## InKO2 in P63/mmc, No. 194
hybrid DFT (HSE06) results
atomic volume: 15 A^3/atom